Q: What does r2SCAN+rVV10 give for orthorhombic Ta2NiO4Se2 (#25)?
A: The formation energy from the elements is -2.12 eV per atom.